{"compound": "H at an interstitial site of a-InGaSnZnO (In:Ga:Sn:Zn = 2:1:1:2)", "system": "realization no. 1 of the 145-atom cell", "method": "DD-PBE0 + transition-state theory with r2SCAN prefactors", "remark": "a learned potential made the glass; the activation energy is too high, to judge by measurements on In-Ga-Zn oxides", "activation energy of the defect's diffusivity at charge +1, 100 to 400 °C [eV]": 1.36, "Arrhenius pre-exponential of the diffusivity as log10(D_0 in cm²/s), q = +1, T = 100–400 °C": -1.2}